Calculated properties

Crystal & System & Functional & Remark & Result \\
\hline
amorphous indium gallium zinc oxide with an atomic ratio of In:Ga:Zn = 5:1:3 & O atom (bonded to 3 In and 1 Zn; 2.79 Å from the defect) at an O vacancy (charge 0; the missing O was bonded to 3 In and 1 Zn; nearest metals Zn at 1.6 Å, In at 2.0 Å, In at 2.2 Å, In at 2.4 Å and In at 3.6 Å) & LAK on r²SCAN geometries & such values missed their lab check; a learned potential made the glass; it may ionize in a larger cell & C_Q (e²qQ/h) of ¹⁷O -1.66 MHz \\
initially unpassivated, dimerized germanium (100) in the buckled p(2×2) structure, after adsorbing 6.3 oxygen atoms per nm² & reaction H2O(g) → O(surface) + H2(g), 1.28 nm² cell & RPBE//r²SCAN+rVV10 & r2SCAN+rVV10 missed its lab check on metals; a rebuilt layer, which a real surface needn't reach & mean energy of reaction for building up this coverage from zero -0.01 eV \\
acac* + N$_{2}$H$_{4}$* → Hacac* + NH$_{2}$NH* on Rh(111) & Hacac: acetylacetone (enol), acac: acetylacetonate & rev-vdW-DF2 & not checked against measurements & reaction energy relative to isolated adsorbed species, without coadsorbate interactions -0.29 eV \\
the aqueous cleavage of the Si-Si bond of Si(SiH3)F2-SiH3 (a cluster model of silicon) by water (helped by HF) & 3 further explicit waters, etchant at 1 mol/L, associative path & DLPNO-CCSD(T)/CBS//B3LYP-D4 plus ωB97M-V/SMD solvation & this method missed its lab check & free energy of the pre-reaction complex with respect to the isolated reactants at 25 °C 35.0 kJ mol⁻¹; ΔG‡(TS1) vs. separated reactants (Si–O formation + H transfer, 25 °C) 70.6 kJ mol⁻¹; relative Gibbs energy of intermediate 1 (adduct, 25 °C, separated reactants = 0) 55.8 kJ mol⁻¹; ΔG‡ of TS2 (Si–Si scission, 25 °C) measured from the separated reactants 111.1 kJ mol⁻¹; relative free energy of the bond-cleaved second intermediate bearing a new group on its center (25 °C, sum of isolated reactants set to zero) 91.4 kJ mol⁻¹; ΔG‡ of TS3 (step with 4 H transfers) with respect to the separated reactants at 25 °C 97.3 kJ mol⁻¹ \\
NH$_{2}$ on an initially clean TiO$_{2}$(101) surface, anatase polymorph & coverage 0.86 per nm², intact & r²SCAN+rVV10 & - & shortest bond length between an N atom of the adsorbate and an Ti atom of the surface 2.23 Å; largest Δd(N-H) on adsorption -0.007 Å \\
BH$_{2}$Br adsorbed on the W (110) facet & - & rev-vdW-DF2 & this method missed its lab check & adsorption energy, with more negative values meaning stronger binding -3.08 eV; E$_{form}$ (ref. BH$_{3}$(g), HBr(g), H$_{2}$(g)) -3.93 eV \\
surface reaction Al(N(CH$_{3}$)$_{2}$)Cl(ads) → AlCl(ads) + N(CH$_{3}$)$_{2}$(ads) on Al-terminated γ-TiAl(110) & - & rev-vdW-DF2 & this method puts whole depositions too far uphill & reaction energy relative to isolated adsorbed species, without coadsorbate interactions 0.41 eV \\
MgCl⁻ + I dissociation channel of electron attachment to an isolated MgClI molecule & - & CCSD(T)//ωB97X-D3(BJ) & not checked against measurements & thermochemical onset at 0 K 1.78 eV \\